Calculated properties

* monoclinic gallium orthoniobate (GaNbO4) in No. 12: r2SCAN clamped-ion permittivity ε∞ computed with the r2SCAN functional 4.21
* CeHf3O8 in P1: r2SCAN clamped-ion permittivity ε∞ computed with the r2SCAN functional 5.36
* monoclinic Ag2P3 in No. 12: r2SCAN clamped-ion permittivity ε∞ computed with the r2SCAN functional 12.49
* rhombohedral HgZnS2 in No. 160: r2SCAN clamped-ion permittivity ε∞ computed with the r2SCAN functional 7.16